Computed values

At the HSE06 hybrid DFT level, Ga on the As site (GaAs) in zinc-blende GaAs [F-43m] (charge +1, spin 3/2, about Td symmetry, nucleus: As with 4 Ga at 2.45 Å, 8.03 Å from the atom with the most spin, mean of 12 alike) (remark: the ground state is unsure; the isotropic part lacks core polarization; in a test radical the isotropic part was over 25% off the all-electron value) shows a ⁷⁵As isotropic hyperfine coupling constant a_iso of 4.92 MHz and a ⁷⁵As dipolar hyperfine coupling A_dip (A∥ = A_iso + 2A_dip) of 2.05 MHz.